DFT results

Within r2SCAN meta-GGA, In solute at the Σ5(210)[001] STGB in fcc Rh (one solute atom per 0.81 nm²) (remark: this method missed its lab check) is found to have a solute segregation energy to the lowest-energy site from a substitutional site in bulk Rh (negative if bound) of -0.76 eV.
interfacial Ag in the Rh(111)/Al2O3(0001) coincidence interface (alpha polymorph of Al2O3, Al-terminated) (one solute atom per 0.75 nm², matched at 3:1 surface cells, rotated by 30°, Al2O3 strained by -2.2% and -2.2%) was studied in r2SCAN meta-GGA (remark: not checked against measurements; an idealized interface, with no sites tried inside the Al2O3; the cell's two interfaces act on each other across the thin layer; the host has moments that may be an artifact), where its solute segregation energy to the lowest-energy site from a substitutional site in bulk Rh (negative if bound) equals -0.35 eV.
Ru at the coincidence interface of Rh(111) with N-terminated WC-type TaN(0001) (substituting on the most compressed Rh site, one solute atom per 1.00 nm², matched at 16:13 surface cells, rotated by 13.9°, TaN strained by 1.5% and 1.5%) was studied in r2SCAN meta-GGA (remark: not checked against measurements; an idealized interface, with no sites tried inside the TaN), where its impurity segregation energy with respect to the substitutional position in bulk Rh (negative = attractive) equals 0.05 eV.
Within r2SCAN meta-GGA, Mo at the coincidence interface of Rh(111) with N-terminated wurtzite AlN(000-1) (substituting on the most compressed Rh site, one solute atom per 0.75 nm², matched at 4:3 surface cells, rotated by 30°, AlN strained by -0.1% and -0.1%) (remark: not checked against measurements; an idealized interface, with no sites tried inside the AlN) is found to have an impurity segregation energy with respect to the substitutional position in bulk Rh (negative = attractive) of 0.13 eV.
cobalt segregated at the Rh(111)∥TiN(001) coincidence interface (one solute atom per 1.00 nm², matched at 16:11 surface cells, rotated by 4.3°, TiN strained by 2.4% and -0.8%) was studied in GGA-PBEsol (remark: not checked against measurements; an idealized interface, with no sites tried inside the TiN), where its solute segregation energy to the lowest-energy site from a substitutional site in bulk Rh (negative if bound) equals -0.16 eV.
Ru at the coincidence interface of Rh(111) with Si-terminated 3C-SiC(111) (substituting for Rh 1.0 Å from the interface plane, one solute atom per 0.75 nm², matched at 4:3 surface cells, rotated by 30°, SiC strained by 0.7% and 0.7%) was studied in r2SCAN meta-GGA (remark: not checked against measurements; an idealized interface, with no sites tried inside the SiC), where its impurity segregation energy with respect to the substitutional position in bulk Rh (negative = attractive) equals 0.18 eV.
Within r2SCAN+rVV10, Ti at the coincidence interface of Rh(111) with two sheets of graphene (substituting on the most compressed Rh site, one solute atom per 0.81 nm², matched at 13:16 surface cells, rotated by 13.9°, graphene strained by -1.6% and -1.6%) (remark: not checked against measurements; an idealized interface, with no sites tried inside the graphene) is found to have an impurity segregation energy with respect to the substitutional position in bulk Rh (negative = attractive) of -0.46 eV.